Simulation summary

the reaction Hf(NH2)Cl3* → Hf(NH)Cl3* + H* on Hf/N-terminated HfN(100) by rev-vdW-DF2 -> N-H distance in the transition state (breaking bond) 1.48 Å, magnitude of the transition state's imaginary frequency (rigid slab) 1368 cm-1, net Bader charge on the adsorbate in the transition state -1.22 e, zero-point correction to the forward barrier -0.19 eV
a proton bound to O at the 180° domain wall on (010) in polar orthorhombic (Pca21) HfO2, with the tetragonal pattern kept and the polar layers in register, charge +1, defect at (0.25, 0.75, 0.25) of the non-polar parent's cell, 3-fold O site, one defect per 53 Å² of wall by r2SCAN+rVV10 (remark: not checked against measurements; the proton changes its anion as the wall passes; uncorrected for its images' field, which can attract the wall) -> size of its energy difference between the two domains 0.008 eV